- CdO4Zn3 (No. 156), neutral lithium interstitial defect, 32-atom cell, μi = μi(pure element): GGA-PBEsol E_form -1.30 eV
- NiO (110) (No. 225), slab thickness = 5.8 Å: MACE-MPA-0 (machine-learned potential) (remark: not the ground state) E_surf 2.04 J m-2
- SSeZn2 (No. 156): r²SCAN cell parameter a 3.907 Å, lattice parameter c 19.18 Å
- FeSTe (No. 31): GGA-PBE electron band mass 1.40 m0
- Na3As-type Li3P, zinc-on-lithium substitution (9-fold site), doped at 1 in 54, biaxially strained by +2% in the (0001) plane: GGA-PBEsol (remark: doubtful) total spin magnetic moment of the cell 0.250 Bohr magnetons, maximum spin magnetic moment on a single atom 0.011 Bohr magnetons
- Ga2SSe (No. 160), two-dimensional (2D) nanosheet, 2-layer: PBE+D3(BJ) cleavage energy 0.31 J m-2
- Al2Zn (No. 164): GGA-PBE theoretical energy gap 0.00 eV
- CoFeNi (No. 156): EAM (force field) mean atomic volume 11.2 A^3/atom
- Al3Cu2 (No. 164), platinum-on-copper substitution, substituted fraction x = 1/12: rVV10 (remark: doubtful: it includes the strain energy of another functional's geometry) substitutional energy -2.08 eV
- In2Ga3AlP6 (C2): PET-MAD-S 1.6+D3(BJ) (machine-learned potential) mean atomic volume 21.7 A^3/atom
- Os (P63/mmc), Co substituting for Os, 1 in 36: PBE+rVV10L DOS near EF (about ±0.4 eV) 0.637 states/eV per atom
- PRu2Sb (100) (No. 31), slab thickness = 7.9 Å: GGA-PBEsol (remark: doubtful: it includes the strain energy of another functional's geometry) E_surf 1.39 J m-2
- CaI2 (001) (No. 58), slab thickness = 6.8 Å: r²SCAN theoretical energy gap 3.93 eV; vs experiment: bulk CaI2 (P-3m1): band gap = 6.0 eV
- TaNb2MoAl12 (Pmmm), neutral Al vacancy (site 6 of 6), 32-atom cell: r²SCAN avg. 1NN radial relaxation around the defect (+ outward, − inward) -0.057 Å, max. displacement of host atoms 0.133 Å
- tetragonal Si2W (101), slab thickness = 8.9 Å: GGA-PBEsol E_surf 2.43 J m-2
- Ga3PSb2 (100) (No. 44), slab thickness = 8.3 Å: DFT-LDA conduction band minimum below the vacuum level 4.20 eV
- orthorhombic GeNi (010) (No. 62), slab thickness = 5.2 Å: PET-MAD-S 1.6 (machine-learned potential) E_surf 1.55 J m-2
- CaAl2Si2 (P-3m1), Ga substituting for Al, 25% Ga: GGA-PBEsol cell parameter a 4.130 Å, lattice parameter c 6.964 Å, mean dopant–neighbour distance over the 4 closest atoms 2.516 Å, volumetric strain based on volume per atom -0.295 %
- S3SeZn4 (No. 156), neutral selenium vacancy, 32 atoms/cell: GGA-PBEsol avg. 1NN radial relaxation around the defect (+ outward, − inward) -0.251 Å, max. displacement of host atoms 0.480 Å
- VCo4Ni3Si4 (Pm), Al substituting for Ni (site 2 of 3), 1 in 6: GGA-PBEsol substitutional energy 0.63 eV
- Mo3S8V (No. 6): r2SCAN+D3(BJ) mean atomic volume 17.8 A^3/atom
- CsCl-type CoGa (110), slab thickness = 16.3 Å: PET-OMat-S (machine-learned potential) E_surf 1.33 J m-2
- Cs2HfTiBr6 (P-3m1): GGA-PBEsol mass density 5.258 g/cm3, nearest-neighbor distance averaged over all atoms 2.887 Å, cell parameter a 7.828 Å, lattice parameter c 5.783 Å, mean bond length at the Ti site for 8-fold coordination 2.744 Å, mean bond length at the Hf site for 8-fold coordination 2.744 Å
- Co2GeSi (100) (No. 4), slab thickness = 13.4 Å: DFT-LDA (remark: doubtful: it includes the strain energy of another functional's geometry) E_surf 1.91 J m-2